Simulation summary

titanium iron osmium silicide TiFeOsSi (space group P4/nmm), temperature: 300 by Boltzmann equation in PET-OMat, on a structure that the potential relaxed and DFT didn't => share of the lattice thermal conductivity that is tunnelling between modes at 300 K by the Boltzmann equation in a learned potential 1 %, share of the heat-carrying phonons' scattering that is by four-phonon collisions at 300 K by the Boltzmann equation in a learned potential 4 %, free path beyond which half of the heat is carried at 300 K by the Boltzmann equation in a learned potential 23.4 nm
strontium mercury tin oxide SrHgSn2O6 (space group Pmn21), temperature: 300 by Boltzmann equation in PET-MAD, on a structure that the potential relaxed and DFT didn't => share of the lattice thermal conductivity that is tunnelling between modes at 300 K by the Boltzmann equation in a learned potential 28 %, share of the heat-carrying phonons' scattering that is by four-phonon collisions at 300 K by the Boltzmann equation in a learned potential 14 %, free path beyond which half of the heat is carried at 300 K by the Boltzmann equation in a learned potential 4.0 nm
NaTcO4 (space group I41/a), temperature: 300 by Boltzmann equation in PET-MAD, on a structure that the potential relaxed and DFT didn't => share of the lattice thermal conductivity that is tunnelling between modes at 300 K by the Boltzmann equation in a learned potential 28 %, share of the heat-carrying phonons' scattering that is by four-phonon collisions at 300 K by the Boltzmann equation in a learned potential 21 %, free path beyond which half of the heat is carried at 300 K by the Boltzmann equation in a learned potential 3.3 nm
magnesium palladium platinum oxide MgPdPtO4 (space group Imma), temperature: 300 by Boltzmann equation in PET-MAD, on a structure that the potential relaxed and DFT didn't => share of the lattice thermal conductivity that is tunnelling between modes at 300 K by the Boltzmann equation in a learned potential 1 %, share of the heat-carrying phonons' scattering that is by four-phonon collisions at 300 K by the Boltzmann equation in a learned potential 5 %, free path beyond which half of the heat is carried at 300 K by the Boltzmann equation in a learned potential 70.9 nm
LiNbO2 (space group R3m), temperature: 300, grain: 20 by Boltzmann equation in PET-MAD, on a structure that the potential relaxed and DFT didn't => share of the lattice thermal conductivity that is tunnelling between modes at 300 K by the Boltzmann equation in a learned potential 1 %, share of the heat-carrying phonons' scattering that is by four-phonon collisions at 300 K by the Boltzmann equation in a learned potential 19 %, free path beyond which half of the heat is carried at 300 K by the Boltzmann equation in a learned potential 26.5 nm, mean lattice thermal conductivity in grains of 20 nm at 300 K by the Boltzmann equation in a learned potential 7.69 W/(m K)
NaAgCo2O4 (space group P-6m2), temperature: 300 by Boltzmann equation in PET-MAD, on a structure that the potential relaxed and DFT didn't => share of the lattice thermal conductivity that is tunnelling between modes at 300 K by the Boltzmann equation in a learned potential 0.0 %, share of the heat-carrying phonons' scattering that is by four-phonon collisions at 300 K by the Boltzmann equation in a learned potential 8 %, free path beyond which half of the heat is carried at 300 K by the Boltzmann equation in a learned potential 52.3 nm
potassium calcium niobium oxide K2CaNb4O8 (space group P21/m), temperature: 300 by Boltzmann equation in PET-MAD, on a structure that the potential relaxed and DFT didn't => share of the lattice thermal conductivity that is tunnelling between modes at 300 K by the Boltzmann equation in a learned potential 3 %, share of the heat-carrying phonons' scattering that is by four-phonon collisions at 300 K by the Boltzmann equation in a learned potential 6 %, free path beyond which half of the heat is carried at 300 K by the Boltzmann equation in a learned potential 41.0 nm
potassium strontium arsenide K3Sr2As3 (space group I-42m), temperature: 300 by Boltzmann equation in PET-MAD, on a structure that the potential relaxed and DFT didn't => share of the lattice thermal conductivity that is tunnelling between modes at 300 K by the Boltzmann equation in a learned potential 28 %, share of the heat-carrying phonons' scattering that is by four-phonon collisions at 300 K by the Boltzmann equation in a learned potential 17 %, free path beyond which half of the heat is carried at 300 K by the Boltzmann equation in a learned potential 6.9 nm
scandium tantalate (space group I41md), temperature: 300 by Boltzmann equation in PET-MAD, on a structure that the potential relaxed and DFT didn't => share of the lattice thermal conductivity that is tunnelling between modes at 300 K by the Boltzmann equation in a learned potential 7 %, share of the heat-carrying phonons' scattering that is by four-phonon collisions at 300 K by the Boltzmann equation in a learned potential 9 %, free path beyond which half of the heat is carried at 300 K by the Boltzmann equation in a learned potential 27.9 nm, lattice thermal conductivity along a at 300 K by the Boltzmann equation in a learned potential 6.95 W/(m K), lattice thermal conductivity along b at 300 K by the Boltzmann equation in a learned potential 6.95 W/(m K), lattice thermal conductivity along c at 300 K by the Boltzmann equation in a learned potential 10.73 W/(m K)
potassium strontium lanthanum fluoride KSrLaF6 (space group I4mm), temperature: 300 by Boltzmann equation in PET-MAD, on a structure that the potential relaxed and DFT didn't => share of the lattice thermal conductivity that is tunnelling between modes at 300 K by the Boltzmann equation in a learned potential 15 %, share of the heat-carrying phonons' scattering that is by four-phonon collisions at 300 K by the Boltzmann equation in a learned potential 12 %
dolomite-type SrSn(BO3)2, temperature: 300 by Boltzmann equation in PET-MAD, on a structure that the potential relaxed and DFT didn't => share of the lattice thermal conductivity that is tunnelling between modes at 300 K by the Boltzmann equation in a learned potential 5 %, share of the heat-carrying phonons' scattering that is by four-phonon collisions at 300 K by the Boltzmann equation in a learned potential 9 %, free path beyond which half of the heat is carried at 300 K by the Boltzmann equation in a learned potential 33.3 nm
barium calcium lanthanum antimonide Ba2CaLaSb3 (space group P213), temperature: 300 by Boltzmann equation in PET-MAD, on a structure that the potential relaxed and DFT didn't => share of the lattice thermal conductivity that is tunnelling between modes at 300 K by the Boltzmann equation in a learned potential 34 %, share of the heat-carrying phonons' scattering that is by four-phonon collisions at 300 K by the Boltzmann equation in a learned potential 13 %, free path beyond which half of the heat is carried at 300 K by the Boltzmann equation in a learned potential 4.4 nm, lattice thermal conductivity along a at 300 K by the Boltzmann equation in a learned potential 0.57 W/(m K), lattice thermal conductivity along b at 300 K by the Boltzmann equation in a learned potential 0.57 W/(m K), lattice thermal conductivity along c at 300 K by the Boltzmann equation in a learned potential 0.57 W/(m K)